We ran ωB97M-V//r2SCAN+rVV10 on the reaction C2H5* + H2O → C2H6O + H* at a full inhibitor layer of iodoethane (bound by EtI → C2H5* + I*; 1.7 per nm²) on a-HfO$_{2}$ with an OH site density of 6.7 sites/nm² (1.19 nm² of surface per supercell) (remark: r2SCAN+rVV10 missed its lab check on layers' densities and losses; one patch of a glass that a learned potential made; other bonds change too) and found that its reaction energy (from the separated reactants to the separated products) is 0.29 eV and its desorption energy of the gaseous product is 1.10 eV.